Al₂GaCuIr₂Ti₃ (space group Amm2), (0 1 0)-oriented surface, 18.6 Å thin film by r²SCAN+SOC => surface energy 2.52 J m-2
Ca-Mg-Cu compound CaMg₂Cu₄ (space group I4/mmm), (1 0 0)-oriented surface, 16.4 Å thin film by PET-OMat-S (machine-learned potential) => surface energy 1.11 J m-2
TiNb₃C₂Ge₂ (space group P3m1), (112̄0)-oriented surface, 4.7 Å thin film by PBEsol => surface energy 2.50 J m-2
Mg4GaSn (space group P4/mmm), (101) surface, 11.4 Å film by HISS (remark: doubtful: it includes the strain energy of another functional's geometry) => surface energy 0.60 J m-2
cadmium zinc selenide Cd₂Zn₃Se₅ (space group I4̄m2), (1 0 0)-oriented surface, 8.2 Å thin film by HSE06 => surface energy 0.32 J m-2
BaCuAs (space group I41md), (100) surface, 8.8 Å film by PET-OMat-S+D3(BJ) (machine-learned potential) => surface energy 1.01 J m-2
Y-Au-Ga compound Y₃Au₄Ga₂ (space group C2/m), (0 1 0)-oriented surface, 9.0 Å thin film by MACE-MPA-0 (machine-learned potential) => surface energy 1.06 J m-2
tin telluride Sn₅Te₆ (space group C2/m), (1 1 0)-oriented surface, 18.6 Å thin film by HSE06 (remark: doubtful: it includes the strain energy of another functional's geometry) => surface energy 0.16 J m-2
roterbärite (BiPdCuSe₃), (0 1 0)-oriented surface, 7.9 Å thin film by r2SCAN => surface energy 0.55 J m-2
Zr-Ru-Pd-Ga compound ZrRuPdGa (space group I4̄m2), (1 0 0)-oriented surface, 6.3 Å thin film by r²SCAN+D3(BJ)-ATM => surface energy 2.18 J m-2
Ti-Ir compound Ti₄Ir₃ (space group P6₃/m), (101̄0)-oriented surface, 12.9 Å thin film by HSE12s (remark: doubtful: it includes the strain energy of another functional's geometry) => surface energy 2.62 J m-2
WPd2Ag (space group P4/mmm), (110) surface, 3.9 Å film by r2SCAN => surface energy 1.92 J m-2
RaBe2P2 (space group I4/mmm), (100) surface, 5.6 Å film by HSE06 => surface energy 0.92 J m-2
Ti-Nb-Al compound Ti₂NbAl₃ (space group P3̄m1), (112̄0)-oriented surface, 6.8 Å thin film by r2SCAN (remark: doubtful: it includes the strain energy of another functional's geometry) => surface energy 1.77 J m-2
Hf-Pd-Ga compound HfPdGa₂ (space group Pnma), (1 0 0)-oriented surface, 6.5 Å thin film by rev-vdW-DF2 (remark: doubtful: it includes the strain energy of another functional's geometry) => surface energy 1.67 J m-2
Ni-Cu compound NiCu₅ (space group P3̄m1), (112̄0)-oriented surface, 5.0 Å thin film by HSE06 (remark: doubtful: it includes the strain energy of another functional's geometry) => surface energy 1.55 J m-2